Simulation summary

Task: estimate the r2SCAN+SOC result for chromium at the tungsten position (site 2 of 3) in Ti-W compound TiW$_7$ in #115 (1 in 28).
Answer: density of states within about 0.4 eV of the Fermi energy 0.621 states/eV per atom

Q: What does r2SCAN+SOC give for Ga substituting for Si in ZrCo3Si2 in P6/mmm (1 in 12)?
A: The density of states within about 0.4 eV of the Fermi energy is 0.567 states/eV per atom.

Q: What does r²SCAN give for Cd substituting for In (next to 4 Sb) in In3NSb2 in I-4m2 (1 in 15)?
A: The density of states within about 0.4 eV of the Fermi energy is 0.259 states/eV per atom.

Q: What does HSE06 give for the cadmium lanthanum germanide Cd$_3$La$_4$Ge in #123?
A: The density of states within about 0.4 eV of the Fermi energy is 0.745 states/eV per atom.

Q: What does AM05 give for a neutral vacant zirconium site (12-fold site) in zirconium oxide Zr$_4$O in #221 (40-atom cell)?
A: The density of states within about 0.4 eV of the Fermi energy is 0.890 states/eV per atom.

Task: estimate the PBEsol result for a neutral Cl vacancy in Cs2PbPdCl6 in Fm-3m (40-atom cell).
Answer: density of states within about 0.4 eV of the Fermi energy 0.312 states/eV per atom

Q: What does PBEsol give for zinc at the platinum position in MoPt2-type WPt$_2$ (1 in 18)?
A: The density of states within about 0.4 eV of the Fermi energy is 0.512 states/eV per atom.

Task: estimate the r2SCAN+rVV10+SOC result for a neutral Nb vacancy (site 2 of 3) in TaNb3V2C3 in P3m1 (36-atom cell).
Answer: density of states within about 0.4 eV of the Fermi energy 0.482 states/eV per atom

Q: What does vdW-DF2 give for the Ti-Mn compound TiMn$_3$ in #156?
A: The density of states within about 0.4 eV of the Fermi energy is 1.357 states/eV per atom, the spin polarisation near the Fermi level is -1.19 % and the maximum site-projected spin moment is 2.385 μ_B.

Q: What does HSE06 give for the Zr-Mo compound Zr$_5$Mo in #2?
A: The density of states within about 0.4 eV of the Fermi energy is 0.956 states/eV per atom.

Q: What does PBEsol give for antimony at the tin position in Heusler TiNi$_2$Sn (1 in 8)?
A: The density of states within about 0.4 eV of the Fermi energy is 0.636 states/eV per atom.

Q: What does MVS give for a neutral N vacancy in Hf6CN2 in P-31m (27-atom cell)?
A: The density of states within about 0.4 eV of the Fermi energy is 0.605 states/eV per atom.

Task: estimate the HSE06 result for Ti6CrMn2Ir3 in Cmmm.
Answer: density of states within about 0.4 eV of the Fermi energy 0.323 states/eV per atom

Task: estimate the PBEsol result for the Fe-Pt-Ni compound Fe$_3$Pt$_4$Ni$_4$ in #71.
Answer: density of states within about 0.4 eV of the Fermi energy 1.063 states/eV per atom, spin polarisation near the Fermi level -33.73 % and maximum site-projected spin moment 2.890 μ_B

Q: What does HSE12s give for the Mo-Al compound Mo$_3$Al$_8$ in #12?
A: The density of states within about 0.4 eV of the Fermi energy is 0.080 states/eV per atom.

Task: estimate the r²SCAN result for the Sc-Cu-Ga-Al compound Sc$_2$Cu$_4$Ga$_3$Al in #115.
Answer: density of states within about 0.4 eV of the Fermi energy 0.479 states/eV per atom